Computed values

Within DFT-HSE06, Sr2LuAsO6 (Fm-3m) is found to have a computed bandgap of 5.55 eV.